DFT results

(110) surface of tantalum carrying 0.8 F per nm² on the terrace, etch step *TaOF2 + *F → TaOF3(g) (the Ta is an adatom, and takes F from the terrace), 1.23 nm² cell by r2SCAN+rVV10 (remark: its electronic state is in doubt) -> Ta-F distance at the transition state (a bond that the reaction forms) 2.15 Å, Ta-F distance at the transition state (a bond that the reaction breaks, shortest of 3) 2.70 Å, Ta-F distance at the transition state (a bond that the reaction breaks, longest of 3) 4.36 Å, lower bound on the transition state's imaginary frequency 62 cm-1